Computed values

Crystal & Symmetry & Case & Method & Remark & Result \\
\hline
aqueous cleavage of the Ge-Ge bond of GeH3-GeH3 (a cluster model of germanium) by water & - & adduct-free direct route in pure H₂O, 3 explicit waters in addition to the reactants & LC-ωPBE-D3(BJ)/SMD//B3LYP-D4 & this method missed its lab check; rough, as its top isn't a saddle; ωB97M-V's barriers for Ge and SiGe are far above those from measured etch rates & Gibbs free energy barrier at 25 °C (largest rise from the reactants or any preceding minimum) 182.2 kJ mol⁻¹; decadic logarithm of the Eyring–Polanyi rate per bond in s⁻¹ at 25 °C in neat water -19.1 \\
amorphous mixed oxide of indium, gallium and zinc in the atomic proportions 2:1:1 & - & Zn atom (neighbours O at 1.92, 1.94 and 2.04 Å; nearest metal Ga at 2.62 Å; 4.61 Å from the defect) at an O vacancy holding one H (charge 0; as H on metal; the missing O was bonded to 3 In and 1 Ga; nearest metals In at 1.8 Å, In at 2.4 Å, Ga at 2.5 Å, In at 3.5 Å and In at 3.6 Å) & DFT-r2SCAN & not checked against measurements; a learned potential made the glass; the isotropic part lacks core polarization; this form is never the stable one in HSE06 & Fermi contact term a_iso for ⁶⁷Zn 266 MHz; smallest-magnitude principal value of the ⁶⁷Zn hyperfine tensor 251 MHz; ⁶⁷Zn hyperfine coupling A_yy (intermediate-magnitude principal value) 255 MHz; ⁶⁷Zn HFC tensor principal value of greatest magnitude 292 MHz \\
B2 LiPd & - & r2SCAN-relaxed structure & LAK + Boltzmann transport with a constant mean free path & not checked against measurements & orbital contribution to the transverse MR ratio (3-axis avg., B·λ = 100 T·nm) 0.033 %; orbital contribution to the transverse MR ratio (3-axis avg., B·λ = 1000 T·nm) 1.4 %; longitudinal orbital magnetoresistance Δρ/ρ at Bℓ = 100 T nm, averaged over three axes 0.009 %; longitudinal orbital magnetoresistance Δρ/ρ at Bℓ = 1000 T nm, averaged over three axes 0.53 % \\
w-GaN & - & (0001) film with ε_xx = ε_yy = +1% in the film plane, single domain & r2SCAN+rVV10 & not checked against measurements & effective thin-film piezoelectric coefficient d33,f (substrate-clamped, along the surface normal) 2.36 pm/V \\
SiCl2N(CH3)2 adsorbed on Si-terminated ZrSi2(021) (axes c < a < b) & - & - & r2SCAN+rVV10//rev-vdW-DF2 & the same calculation in rev-vdW-DF2 missed its lab check & formation energy w.r.t. CH₄(g), NH₃(g), SiH₄(g), HCl(g) and H₂(g) -1.44 eV \\
bare Mo(110) substrate & - & ordered monolayer of the phosphonic acid C2H7O3P (R-PO(OH)2 → RPO3H* + ½ H2, R = ethyl), 1-molecule cell, 3.58 molecules/nm² & rev-vdW-DF2 & this kind of calculation missed its lab check & monolayer height, measured from the uncoated surface's highest atom to the molecules' highest atom with H omitted 5.0 Å \\
gas-phase ion-pair formation e⁻ + Rh(CO)(PMe3) → Rh(PMe3)⁻ + CO⁺ + e⁻ & - & - & ωB97M-V//ωB97X-D3(BJ) & not checked against measurements & thermodynamic energy threshold E_thr at 0 K 15.87 eV \\
HCOOH on the bare surface of amorphous InGaZnO₄ & - & molecular adsorption, coverage 0.86 nm⁻² & HSE06-D3//r2SCAN+rVV10 & not checked against measurements; one small patch, and a learned potential made the glass; at best metastable, as a reacted form is lower in r2SCAN+rVV10 & energy of adsorption, negative when adsorption is favorable -1.42 eV \\
Al & Fm-3m & N-O pair (interstitial N and interstitial O), 108-site supercell & DFT-r2SCAN & not checked against measurements; the interaction reaches far, so further shells and periodic images may matter; only an order of magnitude, with no vibrational entropy & base-10 logarithm of the mass-action constant for pair formation at 100 °C (dilute solution, concentrations per host atom) 5.8; base-10 logarithm of the mass-action constant for pair formation at 400 °C (dilute solution, concentrations per host atom) 3.6 \\
the gas-phase dissociative ionization e⁻ + dmbd → CH3C(CH2)C(CH2)2⁺ + H + 2 e⁻ & - & parent molecule: 2,3-dimethyl-1,3-butadiene & CCSD(T)//ωB97X-D3(BJ) & - & thermodynamic energy threshold E_thr at 0 K 11.63 eV \\
elementary step SiI* + H* → HI* + Si* on NiSi(111) with mixed Ni/Si termination & - & - & harmonic transition-state theory on optB88-vdW//rev-vdW-DF2 & the same calculation in rev-vdW-DF2 missed its lab check on barriers & log10 k_fwd (s⁻¹ per site, unit coverages) at 200 °C -4.1; log10 k_fwd (s⁻¹ per site, unit coverages) at 300 °C -1.1; log10 k_fwd (s⁻¹ per site, unit coverages) at 400 °C 1.0; base-10 logarithm of the per-site reverse rate constant in s⁻¹ at 300 °C and unit coverages 11.4 \\
alpha-quartz SiO2 & P3221 & interstitial Au, in its lowest form at each charge & DFT-r2SCAN & one charge would lose its carrier to a band; not checked against measurements & ε(+2/+1) − E_v -0.04 eV; rate of change with pressure of E_T − E_V for the (+2/+1) level 68 meV/GPa; d(E_C − E_T)/dp, +2/+1 level 25 meV/GPa \\
Al adatom on the Al-terminated (111̄) surface of C2/m CuAl & - & surface atoms shifted to the lowest-energy configuration found at the cut's own periodicity, cell setting with β = 125° & DFT-PBEsol & not checked against measurements; another, rearranged cut of this plane is lower; this form of the face wouldn't be stable in equilibrium & E_f^eff at 300 °C (relative to stoichiometric bulk) -0.07 eV \\
gas-phase dissociation TaMe⁺ → Ta + CH3⁺ & - & - & ωB97M-V//ωB97X-D3(BJ) & not checked against measurements; an atom's spin-orbit lowering may be too small & 0 K dissociation energy 5.21 eV \\
the reaction N2H4* → NH2NH* + H* on Rh(111) precovered with 3.0 CH2CHCH2 per nm² & - & 1.01 nm² cell & rev-vdW-DF2 & this method missed its lab check on clean surfaces' barriers & forward barrier E_a,fwd, referenced to the adsorbed reactant 0.65 eV; activation energy of the reverse reaction from the separately adsorbed products 1.11 eV; TS energy shift, covered minus clean surface, gas-referenced 0.37 eV \\
gas-phase reaction Sn(CF3)4 → Sn(CF3)3 + CF3 & - & - & a collision-limit estimate on ωB97M-V//PBE0-D3(BJ) & not checked against measurements & log₁₀ of the upper-bound high-pressure-limit rate coefficient in s⁻¹ at 200 °C -8.5; log₁₀ of the upper-bound high-pressure-limit rate coefficient in s⁻¹ at 300 °C -3.5; log₁₀ of the upper-bound high-pressure-limit rate coefficient in s⁻¹ at 400 °C 0.0 \\
the reaction Ti(cyclo[CCHCHCHCH])Cl3* → TiCl3* + cyclo[CCHCHCHCH]* on N/Ti-terminated TiN(100) & - & - & r2SCAN+rVV10//rev-vdW-DF2 & this method puts whole depositions too far uphill & reaction energy E_rxn, non-interacting separate adsorbates 1.60 eV \\
bare, unpassivated (110) NiAl & - & S atom (bonded to 2 Ni and 2 Al of the surface) of reacted SF4 (split into S (on Al and Ni), 2 × F (on Al and Ni) and 2 × F (on Al)), areal coverage of 1.08 per square nanometer & r2SCAN+rVV10 & other products may be lower & interatomic distance of the S-Ni bond (adsorbate to substrate) 2.29 Å; shortest S–Al bond length to the surface 2.31 Å; largest S(adsorbate)–Al(surface) bond distance 2.42 Å; height h above the top non-H atom of the adsorbate-free slab 1.4 Å \\
hydroxylated (1̄11) surface of monoclinic ZrO₂ with 4.5 bridging OH groups per nm² & - & surface O atom (bonded to 4 Zr; 2.6 Å below the surface's top heavy atom; one of 6 alike) & r2SCAN ΔSCF on r2SCAN+rVV10 geometries & its lab check passed, but had no case like this & vacuum-referenced O 1s core-level binding energy calibrated against one experimental peak 534.58 eV; XPS chemical shift of O 1s from the substrate component -0.08 eV; ΔBE_initial(O 1s) vs. substrate peak -0.10 eV; final-state (screening) contribution to the O 1s binding energy shift from the substrate line 0.02 eV \\
Hf₂Si & I4/mcm & hafnium self-interstitial & RPBE & not checked against measurements & defect formation energy (effective), E_f^eff, for the on-stoichiometry crystal at 300 °C 7.15 eV \\
CH₃CH₂CH(ads) → CH₃CH₂C(ads) + H(ads) on the Ru(0001) surface & - & - & r2SCAN+rVV10//rev-vdW-DF2 & the same calculation in rev-vdW-DF2 missed its lab check & forward barrier E_a,fwd, referenced to the adsorbed reactant 0.01 eV \\
gas-phase reaction Hf(CH3)2Cp2 + cyclo[OSiH2OSiH2OSiH2] → Hf(OSiH2OSiH2OSiH2CH3)(CH3)Cp2 & - & second reactant: a molecular model of a siloxane ring of three Si; surface modeled: silica & transition-state theory with Eckart tunneling on ωB97M-V//ωB97X-D3(BJ) & not checked against measurements & log10 of the high-pressure-limit rate constant (cm³ molecule⁻¹ s⁻¹) at 100 °C -27.9; log10 of the high-pressure-limit rate constant (cm³ molecule⁻¹ s⁻¹) at 200 °C -25.6; log10 of the high-pressure-limit rate constant (cm³ molecule⁻¹ s⁻¹) at 300 °C -24.1; log10 of the high-pressure-limit rate constant (cm³ molecule⁻¹ s⁻¹) at 400 °C -23.1 \\
hydroxylated (001) surface of monoclinic HfO₂ with 7.6 bridging OH groups per nm² & - & C atom (in C9H24HfN3; bonded to 3 H and C; one of 3 alike) of the adsorbed product of the step O-H* + Hf(NEtMe)4 → O-Hf(NEtMe)3* + HNEtMe, areal coverage of 0.95 per square nanometer & r2SCAN ΔSCF on r2SCAN+rVV10 geometries & not checked against measurements; the product may have lower forms & C 1s binding energy shift relative to C bonded to 3 H and one C in gas-phase Hf(NEtMe)4 -0.40 eV; initial-state part of the C 1s shift (relative to C bonded to 3 H and C in gaseous Hf(NEtMe)4) 0.50 eV; final-state (screening) part of the C 1s shift (relative to C bonded to 3 H and C in gaseous Hf(NEtMe)4) -0.90 eV \\
amorphous In-Ga-Zn oxide (In:Ga:Zn = 4:2:3) & - & O atom (neighbours Zn at 1.95 Å (which has 4 O), Ga at 1.99 Å (5 O), In at 2.10 Å (5 O)), defect-free, quenched sample 2 & HSE06 ΔSCF on r2SCAN geometries & not checked against measurements; a learned potential made the glass & O 1s binding energy relative to the average for oxygen in the defect-free film 0.13 eV \\
amorphous Al2O3 with 7.2 OH per nm² & - & bis(cyclopentadienyl)dihydridomolybdenum adsorbed on a full inhibitor layer of (dimethylamino)trimethylsilane (bound by SiMe3(NMe2) + H* → SiC3H9* + C2H7N; 2.7 per nm²), 1.11 nm² cell, gas at 10 Pa & transition-state theory on rev-vdW-DF2//r2SCAN+rVV10 & not checked against measurements; one patch of a glass that a learned potential made; the slab has a lower form; with estimated vibrations & log10 θ_eq of the intact molecule at 250 °C, neglecting reactions -8.3 \\
ZnS & F4̄3m & Mn substituting for Zn at an intrinsic stacking fault (ISF) on (111), charge state 0 & PBEsol on r2SCAN geometries & not checked against measurements & ΔE_seg (site adjacent to the fault plane, nearest position, negative = segregation favored) -0.010 eV \\
gas-phase dissociative ionization e⁻ + ZrCl3(NHMe) → ZrCl3⁺ + NHMe + 2 e⁻ & - & - & B2GP-PLYP-D3(BJ)//ωB97X-D3(BJ) & not checked against measurements & thermodynamic energy threshold E_thr at 0 K 11.95 eV \\
dissociation of adsorbed Al(CH₃)F₂ into adsorbed AlF₂ and CH₃ on the Al-terminated Al₃Ta(110) surface & - & - & RPBE//rev-vdW-DF2 & this method puts whole depositions too far uphill & reaction energy E_rxn, non-interacting separate adsorbates 0.75 eV \\
an isolated pair of neutral Li and Re atoms & - & lowest electronic state found, spin-unrestricted & scalar-relativistic MP2 & unlike r2SCAN's & N↑ − N↓ at 0.9 Å separation 2; N↑ − N↓ at 1 Å separation 2 \\
beta-Si₃N₄ & P6₃/m & carbon at the nitrogen position neighboring a missing nitrogen atom, charge +2, C1 but nearly Cs symmetry, atom: the defect's C, with 3 Si as neighbours & DFT-r2SCAN & the structure may be metastable in r2SCAN & highest single-atom vibrational wavenumber with all other atoms frozen 1080 cm^-1; single-atom vibrational frequency along the axis of intermediate stiffness with all other atoms frozen 926 cm^-1; lowest principal Einstein frequency of the atom with the rest of the lattice held fixed 423 cm^-1 \\
tetragonal BaTiO₃ & - & magnesium interstitial defect, at the chemical-potential limit giving the lowest formation energy, Δμ(Mg) = -0.55 eV (elemental reference) & r2SCAN with HSE06 band edges + a hydrogenic model with r2SCAN's band mass & the perfect host is probably unstable at 0 K; a lower state may be missing; not checked against measurements & defect formation energy of the +1 charge state for E_F at the valence band edge -0.22 eV; defect formation energy of the 0 charge state for E_F at the valence band edge 3.08 eV \\
amorphous mixed oxide of indium, gallium and zinc in the atomic proportions 3:1:1 & - & O atom (bonded to 2 In and 1 Ga; 3.35 Å from the defect) at an O vacancy (charge +2; the missing O was bonded to 3 In; nearest metals In at 2.6 Å, In at 2.6 Å, In at 2.7 Å, In at 3.1 Å and In at 3.5 Å) & LAK on r2SCAN geometries & such values missed their lab check; a learned potential made the glass & ¹⁷O QCC (C_Q) 5.22 MHz \\